Calculated properties

r²SCAN+U gives TiVO4 (space group Cm) a magnitude of e²qQ/h at the V site of 7.85 MHz and a highest-frequency V NQR line of 1.68 MHz.
r²SCAN+U gives BiCoSeO6 (space group P-31c) a magnitude of e²qQ/h at the Co site of 0.586 MHz, a highest-frequency Co NQR line of 0.126 MHz, a zz component of the Se electric-field-gradient tensor in its principal axis system of 2.61 ×10²¹ V/m², an EFG asymmetry (Se) of 0.00, a zz component of the O electric-field-gradient tensor in its principal axis system of 13.1 ×10²¹ V/m² and an EFG asymmetry (O) of 1.
DFT-r2SCAN gives Sc2TiInC (space group P4/mmm) a magnitude of e²qQ/h at the Ti site of 83.4 MHz, a highest-frequency Ti NQR line of 17.9 MHz, a zz component of the In electric-field-gradient tensor in its principal axis system of -3.80 ×10²¹ V/m², an EFG asymmetry (In) of 0.03, a magnitude of e²qQ/h at the In site of 70.9 MHz and a highest-frequency In NQR line of 11.8 MHz.
r²SCAN+rVV10 gives Sn(SH)I (space group C2/m) a magnitude of e²qQ/h at the I site of 499 MHz and a highest-frequency I NQR line of 146 MHz.
DFT-r2SCAN gives La2Cu3Ga4Ge (space group P-4m2) a magnitude of e²qQ/h at the Ge site of 38.0 MHz and a highest-frequency Ge NQR line of 6.34 MHz.
r²SCAN+rVV10 predicts that C11H19ClNNbOSi (space group P-1) has a magnitude of e²qQ/h at the O site of 3.75 MHz, a highest-frequency O NQR line of 1.01 MHz, a zz component of the Cl electric-field-gradient tensor in its principal axis system of 10.2 ×10²¹ V/m², an EFG asymmetry (Cl) of 0.58, a magnitude of e²qQ/h at the Cl site of 20.2 MHz and a highest-frequency Cl NQR line of 10.7 MHz.
r²SCAN+rVV10 predicts that RbScSnTe3 (space group P21/m) has a magnitude of e²qQ/h at the Sc site of 3.59 MHz, a highest-frequency Sc NQR line of 0.738 MHz, a zz component of the Sn electric-field-gradient tensor in its principal axis system of -8.34 ×10²¹ V/m² and an EFG asymmetry (Sn) of 0.41.
DFT-r2SCAN predicts that Ca4CuIn (space group C2/c) has a magnitude of e²qQ/h at the In site of 138 MHz and a highest-frequency In NQR line of 22.2 MHz.